Calculated properties

r²SCAN gives CaNi2Ge2 (I4/mmm) a resistivity ρa at T = 300 K of 19 uOhm cm and a ρc(300 K) of 16 uOhm cm.